Computed values

Formula & System & Method & Remark & Result \\
\hline
amorphous tungsten-molybdenum-silicon (50 at.% W, 31 at.% Mo and 19 at.% Si) & - & r²SCAN & a learned potential made the glass; this method failed its lab check & total thermal conductivity at 300 K 5.28 W/(m K); electronic thermal conductivity at 300 K 4.76 W/(m K); vibrational thermal conductivity at 300 K 0.52 W/(m K) \\
amorphous Si0.535N0.465:H (14 at.% H, mass density 2.864 g cm⁻³) & - & r2SCAN+rVV10 & a learned potential made the glass & Cahill-Pohl minimum thermal conductivity at 300 K 1.6 W/(m K); Cahill-Pohl minimum thermal conductivity at high temperature 2.3 W/(m K); longitudinal speed of sound 9.52 km/s; transverse speed of sound 5.41 km/s \\
amorphous Si24.8Zr7.1La5.6O43.1N19.4 & - & r2SCAN+rVV10 & a learned potential made the glass & density 3.92 g/cm³ \\
amorphous HfO2 & Be on Hf's site, mean over sites & HSE06 & this method missed its lab check; a learned potential made the glass; only 2 of 6 sites gave a value & vertical level above valence band (charge -2 to -1) 0.38 eV; vertical level below conduction band (charge -2 to -1) 5.36 eV \\